Calculations on V_O near the a-SiO₂/a-InGaZnO₄ interface, model 2 (2.1 Å into the amorphous InGaZnO4 from interface 2, total charge +1, reaction: H in the O vacancy → the vacancy + H on a nearby anion) with r2SCAN + harmonic transition-state theory (remark: one path at one site in one model; an end point may not be fully relaxed; may include a change elsewhere in the stack; the reactants have a lower arrangement; only H's modes are counted; no tunnelling; not checked against measurements) yield a ratio of forward rate constants for H and D, kf(H)/kf(D), at 125 °C of 1.8 and a ratio of forward rate constants for H and D, kf(H)/kf(D), at 400 °C of 1.6.